{"compound": "c-boron nitride", "system": "Pb substitutional on B", "method": "r2SCAN", "distance from the Pb atom to its nearest neighbour, N (charge +1) [Å]": 1.93, "displacement of the Pb atom from the lattice site (charge +1) [Å]": 0.01}